* Fm-3m PbS(100) on I4/mmm CaO2(001): r²SCAN+rVV10 work of separation W$_{sep}$ 0.426 J/m², shortest nearest-neighbor distance across the interface 2.86 Å, interface dipole 0.196 eV
* Im-3m Nb(110) on P63/mmc GaSe(0001): r²SCAN+rVV10 (remark: this method failed a lab check: work of separation) work of separation W$_{sep}$ 1.21 J/m²
* strontium titanate (110)/HgCdTe$_2$(100) [zincblende (110)] interface: r²SCAN+rVV10 work of separation W$_{sep}$ 0.328 J/m², shortest nearest-neighbor distance across the interface 2.26 Å, interface dipole -0.0880 eV
* P63mc CdS(11-20) on Ia-3 Sc2O3(100): r²SCAN+rVV10 work of separation W$_{sep}$ 1.03 J/m², shortest nearest-neighbor distance across the interface 2.10 Å, interface dipole 1.61 eV
* P63mc CdS(10-10) on Fd-3m Ge(111): r²SCAN+rVV10 work of separation W$_{sep}$ 1.25 J/m², shortest nearest-neighbor distance across the interface 2.38 Å, interface dipole -0.152 eV
* Zr$_3$Al$_3$C$_5$(0001)/CaAg(111) interface: r²SCAN+rVV10 work of separation W$_{sep}$ 1.90 J/m², shortest nearest-neighbor distance across the interface 2.29 Å, work function difference (Zr$_3$Al$_3$C$_5$ minus CaAg) 1.55 eV
* ditungsten carbide (111)/copper(100) interface: r²SCAN+rVV10 work of separation W$_{sep}$ 3.83 J/m², shortest nearest-neighbor distance across the interface 2.07 Å, work function difference (W$_2$C minus Cu) -0.249 eV
* aluminum fluoride (10$\bar{1}$4)/SiGe(110) interface: r²SCAN+rVV10 work of separation W$_{sep}$ 0.630 J/m², shortest nearest-neighbor distance across the interface 1.85 Å, interface dipole 1.20 eV
* Pnma MoO3(100) on Pnma SrH2(100): r²SCAN+rVV10 work of separation W$_{sep}$ 1.60 J/m², shortest nearest-neighbor distance across the interface 2.46 Å, interface dipole 3.50 eV
* NdGa$_2$(10$\bar{1}$2)/cubic cadmium selenide (100) interface: r²SCAN+rVV10 (remark: this method failed a lab check: work of separation) work of separation W$_{sep}$ 1.77 J/m²
* yttrium monosilicide (010)/strontium pyroniobate (010) interface: r²SCAN+rVV10 (remark: this method failed a lab check: work of separation) work of separation W$_{sep}$ 1.76 J/m²
* aluminum(111)/RbTbS$_2$(10$\bar{1}$4) interface: r²SCAN+rVV10 (remark: this method failed a lab check: work of separation) work of separation W$_{sep}$ 0.575 J/m²
* aluminum(111)/Al$_5$C$_3$N(0001) interface: r²SCAN+rVV10 (remark: this method failed a lab check: work of separation) work of separation W$_{sep}$ 0.916 J/m²
* indium(110)/Mn$_2$Au(001) interface, lattice match 2: r²SCAN+rVV10 work of separation W$_{sep}$ 2.36 J/m², shortest nearest-neighbor distance across the interface 2.93 Å, work function difference (In minus Mn$_2$Au) -0.662 eV
* Zr$_5$Ge$_3$(10$\bar{1}$0)/Co$_2$FeSi(110) interface: r²SCAN+rVV10 work of separation W$_{sep}$ 3.81 J/m², shortest nearest-neighbor distance across the interface 2.54 Å, work function difference (Zr$_5$Ge$_3$ minus Co$_2$FeSi) -1.34 eV
* V$_3$Sn(100)/titanium carbide (100) interface: r²SCAN+rVV10 work of separation W$_{sep}$ 2.90 J/m², shortest nearest-neighbor distance across the interface 1.95 Å, work function difference (V$_3$Sn minus TiC) -0.910 eV
* P-421c Pd4Se(110) on Fm-3m TiC(100): r²SCAN+rVV10 work of separation W$_{sep}$ 2.98 J/m², shortest nearest-neighbor distance across the interface 2.00 Å, work function difference (Pd$_4$Se minus TiC) 0.207 eV
* zirconium silicon sulfide (001)/thallium(III) fluoride (010) interface: r²SCAN+rVV10 (remark: this method failed a lab check: work of separation) work of separation W$_{sep}$ 1.27 J/m²
* cubic zirconia(111)/platinum disulfide (0001) interface: r²SCAN+rVV10 work of separation W$_{sep}$ 0.616 J/m², shortest nearest-neighbor distance across the interface 3.00 Å, interface dipole 0.512 eV
* P4/nmm PrOBr(001) on P42/mnm SnO2(110): r²SCAN+rVV10 work of separation W$_{sep}$ 0.349 J/m², shortest nearest-neighbor distance across the interface 2.85 Å, interface dipole -0.802 eV
* calcium sulfide (100)/copper indium diselenide (101) interface, lattice match 2: r²SCAN+rVV10 work of separation W$_{sep}$ 0.363 J/m², shortest nearest-neighbor distance across the interface 2.22 Å, interface dipole -0.787 eV
* indium monoselenide (0001) [P6$_3$/mmc]/RbHoS$_2$(0001) interface: r²SCAN+rVV10 work of separation W$_{sep}$ 0.242 J/m², shortest nearest-neighbor distance across the interface 3.71 Å, interface dipole 2.29 eV
* P4/mmm K2PtCl4(111) on R-3m La2GeI2(0001): r²SCAN+rVV10 work of separation W$_{sep}$ 0.135 J/m², shortest nearest-neighbor distance across the interface 3.38 Å, interface dipole 0.156 eV
* bismuth selenide (0001)/arsenic telluride (001) interface: r²SCAN+rVV10 work of separation W$_{sep}$ 0.276 J/m², shortest nearest-neighbor distance across the interface 3.26 Å, interface dipole 0.00290 eV
* fcc cobalt(100)/copper indium sulfide (103) interface: r²SCAN+rVV10 (remark: this method failed a lab check: work of separation) work of separation W$_{sep}$ 2.09 J/m²
* dimolybdenum carbide (111)/rubidium bromide (100) interface: r²SCAN+rVV10 (remark: this method failed a lab check: work of separation) work of separation W$_{sep}$ 0.664 J/m²
* Ba$_2$HfS$_4$(001)/barium telluride (100) interface: r²SCAN+rVV10 work of separation W$_{sep}$ 0.880 J/m², shortest nearest-neighbor distance across the interface 3.09 Å, interface dipole -0.643 eV
* silicon carbide (111)B [F$\bar{4}$3m]/hexagonal gallium nitride (10$\bar{1}$0) interface: r²SCAN+rVV10 work of separation W$_{sep}$ 3.13 J/m², shortest nearest-neighbor distance across the interface 1.61 Å
* Pm-3m Sr3SnO(100) on Pnna GeAsSe(001): r²SCAN+rVV10 (remark: this method failed a lab check: work of separation) work of separation W$_{sep}$ 1.45 J/m²
* R-3m KPrO2(0001) on Immm CsS(011): r²SCAN+rVV10 work of separation W$_{sep}$ 0.488 J/m², shortest nearest-neighbor distance across the interface 2.95 Å, interface dipole -1.29 eV
* Fm-3m LiBr(100) on Fm-3m LiF(100): r²SCAN+rVV10 work of separation W$_{sep}$ 0.201 J/m², shortest nearest-neighbor distance across the interface 2.47 Å, interface dipole 1.26 eV
* titanium(0001)/AuZn(110) interface, lattice match 4: r²SCAN+rVV10 work of separation W$_{sep}$ 3.88 J/m², shortest nearest-neighbor distance across the interface 2.69 Å, work function difference (Ti minus AuZn) -0.291 eV